Simulation summary

At the r²SCAN+D4 level, monoclinic C<sub>5</sub>H<sub>6</sub>OS<sub>2</sub> (space group #4) shows a theoretical band gap of 2.68 eV.
According to hybrid DFT (HSE06), monoclinic LiSi<sub>2</sub>BO<sub>6</sub> (space group #5) has a theoretical band gap of 7.29 eV.
At the hybrid DFT (HSE06) level, SrAuP (space group P63/mmc) shows a theoretical band gap of 0.00 eV.
According to hybrid DFT (HSE06), rhombohedral HoAgSe<sub>2</sub> (space group #160) (remark: 4f levels left out) has a theoretical band gap of 2.11 eV.
According to r²SCAN+U, triclinic LiMn<sub>3</sub>Cr<sub>2</sub>O<sub>8</sub> (space group #1) has a theoretical band gap of 0.48 eV.
According to DD-r²SCANH with spin-orbit coupling, Rb2GeBr6 (space group Fm-3m) has a theoretical band gap of 2.55 eV.
According to HSEsol, Cu2CdSiSe4 (space group I-42m) has a theoretical band gap of 1.55 eV.
According to r²SCAN+rVV10, CrSeCl (space group Pmmn) has a theoretical band gap of 0.51 eV.
At the hybrid DFT (HSE06) level, BaZrF6 (space group Fm-3m) shows a theoretical band gap of 9.16 eV.
According to DFT (r2SCAN), tetragonal NbNi<sub>8</sub> (space group #139) has a theoretical band gap of 0.00 eV.
According to r²SCAN+rVV10, monoclinic EuInBS<sub>3</sub> (space group #12) has a theoretical band gap of 0.00 eV.
According to hybrid DFT (HSE06), hexagonal TlTaTe<sub>3</sub> (space group #194) has a theoretical band gap of 0.00 eV.
According to DFT (r2SCAN), Sc2NbNi2C5 (space group I4/mmm) has a theoretical band gap of 0.00 eV.
According to r²SCAN+U, monoclinic Li<sub>2</sub>NiO<sub>3</sub> (space group #12) (spin-unpolarized) has a theoretical band gap of 1.65 eV.
At the hybrid DFT (HSE06) level, tetragonal Tl<sub>2</sub>CaSnTe<sub>4</sub> (space group #121) shows a theoretical band gap of 1.15 eV.
According to hybrid DFT (HSE06), wolframite-type ScTaO4 (space group P2/c) has a theoretical band gap of 5.83 eV.